Crystal & Space group & System & Functional & Result & experimental value \\
\hline
Y$_3$CuSi$_2$Al$_3$ & P$\bar{6}$2m & - & r²SCAN & mass density 4.498 g/cm^3; nearest-neighbor distance averaged over all atoms 2.712 Å; cell length a 6.923 Å; cell parameter along the c axis 4.157 Å; ⟨d$_{NN}$⟩ (Si site, 9-fold coordination) 2.875 Å & - \\
dilithium oxide & P4$_2$/mnm & initial structure: P42/mnm & PBEsol & mass density 1.760 g/cm^3; nearest-neighbor distance averaged over all atoms 1.890 Å; cell length a 4.288 Å; cell parameter along the c axis 3.065 Å; d$_{min}$(Li–any atom) 1.890 Å & Li2O (Fm-3m): density = 2.01 g/cm³ (288 to 293 K) \\
NiZrHfSi3 & Amm2, No. 38 & - & r²SCAN & mass density 7.029 g/cm^3; nearest-neighbor distance averaged over all atoms 2.536 Å; cell length a 3.667 Å; unit-cell parameter b 3.716 Å; cell parameter along the c axis 14.31 Å; ⟨d$_{NN}$⟩ (Zr site, 10-fold coordination) 2.769 Å & - \\
BeZnSe2 & R-3m & - & r²SCAN & mass density 5.737 g/cm^3; nearest-neighbor distance averaged over all atoms 2.528 Å; cell length a 3.611 Å; cell parameter along the c axis 17.86 Å; ⟨d$_{NN}$⟩ (Be site, 6-fold coordination) 2.492 Å & - \\